According to DD-r2SCANH, Pd substituting for Mg (site 1 of 2) in Mg2SiO4 in P-3m1 (1 in 8) has a calculated width of the largest electronic gap close to EF of 5.953 eV, a calculated HOMO-LUMO energy gap ΔEHL of 5.953 eV, a net spin magnetization integrated over the cell of 2 Bohr magnetons and a maximum local spin moment of 1.634 Bohr magnetons. As measured, undoped Mg2SiO4 (forsterite, Pnma) has a band gap of 7.8 eV. At the GGA-PBEsol level, rhombohedral Pd₄W(101̄1) in R3̄m (4.8 Å thick) shows a surface energy per unit area of 2.11 J m-2. According to SCAN+rVV10, a neutral Pt vacancy in ScRhPtZn in F-43m (32-atom cell, from the pure elements) (remark: doubtful: it includes the strain energy of another functional's geometry) has a ΔEf of 2.42 eV. According to GGA-PBEsol, the (110) surface of MgYCu2 in Fm-3m (4.6 Å film) (remark: doubtful) has a mean density of states in a window of roughly ±0.2 eV centred on EF of 1.016 states/eV per atom. At the GW (G0W0 from r2SCAN) level, substitutional Br on the S site in monoclinic ZnAuRbS₂ in C2/m (site fraction 1/12) (remark: doubtful) shows a calculated width of the largest electronic gap close to EF of 1.199 eV. According to TPSS, monoclinic Y₄N₂Br₅Cl in Cm (remark: doubtful: it includes the strain energy of another functional's geometry) has a ΔHf of -2.02 eV/atom. At the GGA-PBEsol level, orthorhombic AlScGe(100) in Cmcm (3.9 Å thick) shows a surface energy per unit area of 1.41 J m-2. At the r²SCAN level, cubic ZnNiCoTi(110) in F4̄3m (6.1 Å thick) shows an E_vac − EF of 4.56 eV. According to rVV10, tetragonal Au₈Sb(110) in I4/mmm (12.6 Å thick) (remark: doubtful: it includes the strain energy of another functional's geometry) has a surface energy per unit area of 1.13 J m-2. At the r2SCAN+rVV10 level, a neutral Mg antisite on the Pt site (next to 4 Al and 8 Pt) in tetragonal AlPt₆Mg in P4/mmm (32-site supercell, all Δμ = 0 relative to the elemental phases) (remark: doubtful: it includes the strain energy of another functional's geometry) shows a ΔEf of -1.03 eV. At the LDA level, neutral C in an interstitial position in tetragonal Ga₆AuY in P4/mmm (32-site supercell, all Δμ = 0 relative to the elemental phases) (remark: doubtful: it includes the strain energy of another functional's geometry) shows a ΔEf of 5.27 eV. At the LDA level, substitutional Cd on the Al site (13-fold site) in β-Al₉Mn₃Si (site fraction 1/18) (remark: doubtful: the moment doesn't fit the electron count, so bands are partly filled on this k-mesh) shows a net spin magnetization integrated over the cell of 4.037 Bohr magnetons and a maximum local spin moment of 1.025 Bohr magnetons. According to HSE, a neutral Al vacancy (site 3 of 4) in Ti2NbAl9 in Immm (36-atom cell, from the pure elements) (remark: doubtful: it includes the strain energy of another functional's geometry) has a ΔEf of 2.89 eV. According to r²SCAN, monoclinic Au₄Ta in C2/m has an a-axis length of 9.041 Å, a b of 4.232 Å and a lattice parameter c of 6.385 Å. At the HISS+SOC level, tetragonal AgLaO(100) in P4/nmm (6.0 Å thick) shows a conduction band minimum below the vacuum level of 2.03 eV. At the DD-RSH-CAM level, a neutral vacancy on the Na sublattice (14-fold site) in tetragonal CuNa₅O₂Te in P4/mmm (periodic cell with 36 atoms) (remark: doubtful: the run may have ended in a false, metastable or unconverged electronic or spin state) shows a calculated width of the largest electronic gap close to EF of 3.029 eV, a calculated HOMO-LUMO energy gap ΔEHL of 0.000 eV and a maximum local spin moment of 0.368 Bohr magnetons. According to SevenNet-l3i5 (machine-learned potential), tetragonal AuAg₃Zr₈Hf₄ in I4/mmm has a vt (polycrystal) of 1.712 km/s and a θD from elastic constants of 206.4 K. At the PET-MAD-S 1.6 (machine-learned potential) level, a neutral Zn-on-Al antisite in Y2ZnAl in Amm2 (24-atom cell, from the pure elements) shows a ΔEf of 0.14 eV. According to r²SCAN, monoclinic VNb₂Ta₃C₆ in C2/m has an a-axis length of 5.421 Å, a b of 9.397 Å, a lattice parameter c of 5.423 Å, a ρ_calc of 10.86 g/cm³, an average nearest-neighbor distance ⟨dNN⟩ of 2.192 Å and a lattice angle β of the conventional cell of 109.5 degrees. According to r²SCAN, a neutral P-on-S antisite in Zr4P3S in R-3m (32-atom cell) has an average outward movement of the atoms coordinating the defect site of -0.108 Å and a largest displacement of a host atom of 0.110 Å. At the r2SCAN+SOC level, tetragonal AgY₄La(101) in P4/mmm (10.4 Å thick) shows a mean density of states in a window of roughly ±0.2 eV centred on EF of 1.437 states/eV per atom. At the r2SCAN+SOC level, monoclinic AlZnLa(110) in C2/m (11.8 Å thick) shows a mean density of states in a window of roughly ±0.2 eV centred on EF of 0.588 states/eV per atom. According to HSE, the (100) surface of CaAg2GeS4 in I222 (13.5 Å film) has a conduction band minimum below the vacuum level of 4.45 eV. According to r²SCAN, Cd4AsSe2I in I-42m has a V/N of 31.1 Å^3/atom.